First-principles data

## BaMg2Si2 (I4/mmm)
r2SCAN meta-GGA results
D_calc: 3.37 g cm⁻³
crystal binding energy relative to isolated atoms: 3.36 eV atom⁻¹
electronic DOS g(EF): 0.15 per eV per atom

## orthorhombic PdCs7AsP (No. 38)
r2SCAN meta-GGA results
D_calc: 2.49 g cm⁻³
crystal binding energy relative to isolated atoms: 1.80 eV atom⁻¹

## orthorhombic Zr3OS (No. 63)
DFT (PBE) results
D_calc: 6.70 g cm⁻³
E_compound − E_competing phases: 113 meV atom⁻¹
crystal binding energy relative to isolated atoms: 6.59 eV atom⁻¹
electronic DOS g(EF): 0.50 per eV per atom

## triclinic ZnCoPO5H (No. 2)
r²SCAN+U results
D_calc: 3.70 g cm⁻³
E_compound − E_competing phases: -7 meV atom⁻¹

## tetragonal UTc2Si2 (uranium technetium silicide) (No. 139)
r2SCAN meta-GGA results
D_calc: 9.56 g cm⁻³
E_compound − E_competing phases: 28 meV atom⁻¹
crystal binding energy relative to isolated atoms: 6.03 eV atom⁻¹
electronic DOS g(EF): 0.73 per eV per atom

## rhombohedral AgF3 (silver fluoride) (No. 167)
r2SCAN meta-GGA results
D_calc: 4.51 g cm⁻³
E_compound − E_competing phases: -40 meV atom⁻¹

## rhombohedral RuFeMnCoO6 (No. 146)
r²SCAN+U results
D_calc: 5.81 g cm⁻³

## CuOCN (R3m)
r²SCAN+rVV10 results
D_calc: 3.56 g cm⁻³
E_compound − E_competing phases: 291 meV atom⁻¹
crystal binding energy relative to isolated atoms: 5.10 eV atom⁻¹